DFT results

Task: estimate the HSE06-D3(BJ)//r2SCAN+rVV10 with a ωB97M-V cluster correction result for the reaction O-H* + SnMe(NMe2)3 → O-SnMe(NMe2)2* + HNMe2 (first ligand exchange) on α-cristobalite SiO$_2$(101) with a single-silanol surface concentration of 4.9 × 10¹⁴ cm⁻² (1.63 nm² surface cell) (remark: r2SCAN+rVV10 missed its lab check on barriers; a barrierless path may exist).
Answer: activation barrier (from the adsorbed state) 0.21 eV, transition-state energy (relative to the separated reactants) -1.22 eV, reverse barrier (from the adsorbed products) 0.74 eV and overall barrier (largest rise from any state to a later one, desorption included) 0.49 eV